Q: What does r2SCAN shifted to the HSE06 gap give for Ag3SCl [P21]?
A: The n∞ is 2.46, the electronic dielectric constant is 6.06, the refractive index at 589 nm is 2.75, the long-wavelength birefringence is 0.181, the birefringence Δn at 589 nm is 0.333 and the threshold energy for direct absorption of 1 per micrometer is 1.87 eV.

Q: What does DFT-r2SCAN give for Fe6AlGe [P4/mmm]?
A: The Fe-3d N(EF) per eV per Fe atom is 0.57, the Al-3p N(EF) per eV per Al atom is 0.25, the Ge-4s N(EF) per eV per Ge atom is 0.050 and the Ge-4p N(EF) per eV per Ge atom is 0.25.

Q: What does r2SCAN with spin–orbit coupling give for Sc3SeI4Cl3 [P3m1]?
A: The valence-band spin splitting is 5 meV, the valence-band spin-splitting coefficient α is 0.06 eV Å and the energy separation of the spin-split conduction bands is 0.00 meV.

Task: estimate the DFT-r2SCAN result for Mg5InAl2 [I4/mcm].
Answer: D(EF) 0.37 per eV per atom

Task: estimate the DFT-r2SCAN result for Pt9Zn2Sb [P4/mmm].
Answer: avg. Bader charge (Pt) -0.30 e, avg. Bader charge (Zn) 0.81 e and avg. Bader charge (Sb) 1.07 e

Task: estimate the DFT-r2SCAN result for Mg7Al [I4/mmm].
Answer: Al-3p N(EF) per eV per Al atom 0.53

Task: estimate the DFT-r2SCAN result for HfNiSb [P-6m2].
Answer: abs. cross section per particle volume (small sphere in water, 400–700 nm) 12 μm²/μm³ and abs. cross section per particle volume (small sphere in water, 700–1350 nm) 6.3 μm²/μm³

Q: What does DFT-r2SCAN give for Ca3Au3Ga2 [Cmcm]?
A: The electric field gradient Vzz at Ga is 6.52 ×10²¹ V/m², the EFG asymmetry parameter η at the Ga site is 0.24, the abs(CQ) for Ga is 27.0 MHz and the highest zero-field quadrupole resonance frequency of the Ga nuclei is 13.6 MHz.

Task: estimate the DFT-r2SCAN result for Y2Cu2Te [P-6m2].
Answer: second-order elastic constant C11 111 GPa, second-order elastic constant C12 63.8 GPa, second-order elastic constant C13 50.4 GPa, second-order elastic constant C33 122 GPa and second-order elastic constant C44 11.8 GPa

Task: estimate the r2SCAN+rVV10 result for CsAuSe3 [C2/c].
Answer: me* (6° from c*) 0.29 m_0, electron effective mass along b 0.40 m_0 and electron effective mass in a direction tilted 6 degrees from the a axis 0.72 m_0

Task: estimate the DFT-r2SCAN result for HgAu2F8 [P4/mcc].
Answer: occupation n_5d per Hg atom 9.9, VBM-referenced center of mass of the occupied Hg 5d partial DOS -3.80 eV, occupation n_5d per Au atom 8.6, VBM-referenced center of mass of the occupied Au 5d partial DOS -2.68 eV, occupation n_2p per F atom 5.6 and VBM-referenced center of mass of the occupied F 2p partial DOS -2.94 eV

Q: What does DFT-r2SCAN give for Na2PdF5 [C2/m]?
A: The E(VB) − E(VB−1) in the spin channel of the valence-band maximum is 0.97 eV.